First-principles data

| crystal | symmetry | system | functional | density of states within about 0.2 eV of the Fermi level [states/eV per atom] |
|---|---|---|---|---|
| CoNiSi2(100) surface | P2_1, no. 4 | 8.8 Å thick film | LDA | 0.656 |